Simulation summary

YScAl2N4 (space group C2/m), +2.4% biaxial strain in the (010) plane, other dimensions held
functional: HSE12s
calculated band gap: 2.10 eV

YScS3 (space group R3c, #161)
functional: TASK
calculated band gap: 2.95 eV